compound; symmetry; functional; result
Y6Ni2N; P21/c; DFT (r2SCAN); E_f -0.59 eV atom⁻¹
TlBe2(BO3)F2; R32; DFT (r2SCAN); "avg. Bader vol. (Tl) 30.1 Å3; avg. Bader vol. (Be) 1.3 Å3; avg. Bader vol. (B) 1.7 Å3; avg. Bader vol. (O) 14.9 Å3; avg. Bader vol. (F) 16.0 Å3"
Cu3Ag; Cmcm; DFT (r2SCAN); "abs. cross section per particle volume (small sphere in water, 400–700 nm) 31 μm²/μm³; abs. cross section per particle volume (small sphere in water, 700–1350 nm) 0.79 μm²/μm³"
La4Au3Sb8; P-4m2; r2SCAN+rVV10; "real part ε_1 of the complex permittivity for 633 nm light 7.3; imaginary part of the dielectric function at 633 nm 17"